| formula | space group | system | theory | remark | result | experiment |
|---|---|---|---|---|---|---|
| CdAsSe3 | R-3 | - | r²SCAN+D3(BJ) | - | average volume per atom 25.7 Å^3/atom | - |
| Nb8C5N | Cmmm | - | DFT-LDA | - | ΔHf -0.72 eV/atom | - |
| YAl5N6 | C2/m | - | r²SCAN+rVV10 | - | average volume per atom 9.4 Å^3/atom | - |
| MgHfTiO5 | Amm2 | - | r2SCAN meta-GGA | doubtful | conduction-band effective mass 3.05 mₑ | - |
| InGaAlN3 | Cm | Zr substituting for In (site 2 of 2), 1 in 6 | MACE-MPA-0+D3(BJ) (machine-learned potential) | - | substitution energy E_sub -2.75 eV | - |
| alpha-SnO | - | two-dimensional crystal, number of layers: 1 | PBE+D3(BJ) | - | cleavage energy 0.55 J/m^2 | - |
| HfTi2TaSi8 | Pm | Mg substituting for Ti (site 2 of 2), 1 in 4 | r2SCAN meta-GGA | - | unit-cell parameter a 7.198 Å; b-axis length 3.597 Å; unit-cell edge length c 7.246 Å; mean distance between the dopant and its 10 nearest neighbours 2.744 Å; relative change in volume per atom 1.935 % | - |
| GaAl2NAs2 | Imm2 | - | PET-OMAD-S (machine-learned potential) | - | lowest zone-centre optic mode frequency (negative when imaginary) 90.58 cm⁻¹ | - |
| SrAlSi | P-6m2 | (11-20) surface, 10.6 Å film | WC | - | work function Φ 3.62 eV | - |
| (11-20) Ti2CSn MAX phase surface | - | slab thickness = 6.3 Å | r2SCAN meta-GGA | - | work function Φ 3.61 eV | - |
| (0 1 0) IrPtGeSi surface | P21/m | slab thickness = 5.4 Å | revPBE | doubtful: it includes the strain energy of another functional's geometry | surface energy 1.62 J/m^2 | - |
| (1 1 0) PbGe surface | F-43m | slab thickness = 9.1 Å | DFT-LDA | - | surface energy 0.77 J/m^2 | - |
| (11-20) CdScInO4 surface | R3m | slab thickness = 5.2 Å | SevenNet-l3i5 (machine-learned potential) | - | surface energy 0.97 J/m^2 | - |
| ordered Ta0.5Nb0.5C | R-3m | - | RPBE | - | DOS within ~0.2 eV of EF 0.341 states/eV per atom; average vF 7.349 10⁵ m/s | - |
| ordered Ta0.5Nb1.5Mo | P-3m1 | - | DFT (PBEsol) | - | average volume per atom 16.6 Å^3/atom | - |
| ordered W0.75Mo0.25B2 | P3m1 | neutral boron-site vacancy (V_B) (site 8 of 8), 48-atom supercell, elemental reference states | DFT (PBEsol) | - | formation energy E_f -0.40 eV | - |
| Mg3ZnS3O | Amm2 | - | HSE06@PBE | - | calculated electronic band gap 3.34 eV | - |
| Ti2InN3 | P-3m1 | substitutional sulfur impurity at the nitrogen site (S_N) (next to 3 In and 3 Ti), 1 in every 12 substituted | DFT (PBE) | doubtful: it includes the strain energy of another functional's geometry | substitution energy E_sub 1.52 eV | - |
| YScTa2O8 | P2 | - | DFT (PBE) | - | unit-cell parameter a 4.981 Å; b-axis length 5.777 Å; unit-cell edge length c 5.235 Å | - |
| ordered Hg0.5Zn0.5S | P3m1 | substitutional gallium impurity at the mercury site (Ga_Hg) (site 3 of 3), 1 in every 9 substituted | DFT (PBEsol) | doubtful | substitution energy E_sub -0.77 eV | - |
| (0 1 0) Ag2CdSn surface | P21/m | slab thickness = 9.6 Å | DFT (PBE) | - | work function Φ 4.19 eV | - |
| TbLaCo4 | F-43m | substitutional yttrium impurity at the terbium site (Y_Tb), 1 in every 4 substituted | DFT (PBEsol) | - | DOS within ~0.4 eV of EF 1.961 states/eV per atom; spin polarisation in the vicinity of the Fermi level -59.08 %; net μ_spin per cell 26.41 μB; maximum spin magnetic moment on a single atom 5.845 μB | - |
| CoTi | - | (110)-oriented film, thickness of about 8 Å, with substitution of the outermost Ti by Zr | revPBE | - | work function Φ 3.38 eV | - |
| (10-10) WN surface | P63mc | slab thickness = 7.5 Å | DFT (PBEsol) | - | work function Φ 4.44 eV | WN (phase not stated): work function 5 eV |
| (1 0 0) RuB2-type OsB2 surface | - | slab thickness = 7.2 Å | DFT (PBEsol) | - | work function Φ 5.22 eV | - |
| (1 1 0) InSb surface | - | slab thickness = 11.7 Å | MACE-MPA-0 (machine-learned potential) | - | surface energy 0.42 J/m^2 | - |
| MgSc2GeO6 | P21/c | (010) surface, 8.0 Å film | DFT (PBEsol) | - | calculated Eg (direct) 3.018 eV | - |
| (11-20) NaBiS2 surface | R-3m | slab thickness = 6.0 Å | PBE+D3(BJ) | - | electron affinity χ 3.97 eV | - |
| (11-20) ordered Sc0.5Ga0.25Al0.25N surface | P3m1 | slab thickness = 8.3 Å | PET-MAD-S 1.6 (machine-learned potential) | - | surface energy 1.59 J/m^2 | - |
| ordered Al0.25In0.75As | P-43m | - | DFT (PBE) | - | average volume per atom 27.9 Å^3/atom | - |
| ordered Bi4Te1.5Se1.5 | C2/m | - | DFT (PBE) | - | mean nearest-neighbour (NN) distance of bismuth for a coordination number of 3 3.039 Å | - |
| Janus PtSSe | P3m1 | two-dimensional crystal, 2-layer | DFT (PBE) | doubtful | electron affinity χ 5.15 eV | - |